At the HSE06-D3(BJ)//r2SCAN+rVV10 level, the etch step (*Si)2(*SiH)Si(NH2) + HBr(g) → (*Si)(*SiH)SiBr(NH2) + *SiH (HBr breaking the Si-Si back bond) on Si(100)-(2×1), with one NH2 and one H on each dimer, and every NH2 on the same side of the row (1.18 nm² cell) (remark: its k-points omit Γ, so the gap may be too wide) shows a computed E_gap (thin slab, incl. surface states, before reaction) of 1.96 eV, a vacuum-referenced highest occupied eigenvalue of the slab prior to the step of -4.82 eV and a LUMO level of the slab before the etch step (E_vac = 0) of -2.86 eV.
According to HSE06-D3(BJ)//r2SCAN+rVV10, the etch step (*O)SiF3 + COF2(g) → *OCOF + SiF4(g) (COF2 breaking the last Si-O back bond; once the site has reacted with 1 HF) on non-crystalline SiO₂ bearing 4.1 fluorine atoms per nm² (initial coordination shell of the reacting Si: 3 F at 1.56, 1.57 and 1.57 Å plus 1 O at 1.61 Å, scissile bond 1.61 Å, supercell area 1.45 nm²) (remark: one edge is a state of the slab's back; one patch of a glass that a learned potential made; one site of one small amorphous model; the surface is metastable, as it has a lower form) has a computed E_gap (thin slab, incl. surface states, before reaction) of 7.62 eV, a vacuum-referenced highest occupied eigenvalue of the slab prior to the step of -9.85 eV, a LUMO level of the slab before the etch step (E_vac = 0) of -2.23 eV, a computed thin-slab band gap including surface states after the reaction step and removal of any gaseous product of 7.57 eV, a vacuum-referenced energy of the slab's highest occupied state after reaction and desorption of any volatile product of -9.57 eV and a position of the slab's lowest empty electronic level after the step and loss of any gaseous product (vacuum level set to zero) of -1.99 eV.
At the HSE06-D3(BJ)//r2SCAN+rVV10 level, the etch step (*N)2(*NH)SiF + HF(g) + H2O(g) → (*N)2SiF2···*NH2 + H2O(g) (HF adding across the Si-N back bond (to *NH), with H2O as the proton's relay) on β-Si₃N₄(0001) slab capped with 6.0 OH/nm² and 6.0 NH/nm² (cell area 1.50 nm²) (remark: one edge is a state of the slab's back; the surface is metastable, as it has a lower form) shows a computed E_gap (thin slab, incl. surface states, before reaction) of 4.99 eV, a vacuum-referenced highest occupied eigenvalue of the slab prior to the step of -7.22 eV, a LUMO level of the slab before the etch step (E_vac = 0) of -2.22 eV, a computed HOMO–LUMO gap of the thin slab at the transition state, including surface states of 5.02 eV, a computed thin-slab band gap including surface states after the reaction step and removal of any gaseous product of 5.03 eV and a vacuum-referenced energy of the slab's highest occupied state after reaction and desorption of any volatile product of -7.04 eV.